Simulation summary

HSE06 on r2SCAN geometries predicts that an O atom (bonded to 2 In and 1 Ga; 1.81 Å from the defect) at interstitial H (charge +1; as a hydroxyl; nearest metals Ga at 2.4 Å, Ga at 2.6 Å, Zn at 2.7 Å, Zn at 2.9 Å and In at 3.2 Å) in amorphous InGaZnO4 of low density (4.75 g/cm³) (remark: such values missed their lab check; a learned potential made the glass; the sign means little, as η is near 1) has a C_Q (e²qQ/h) of ¹⁷O of 2.93 MHz.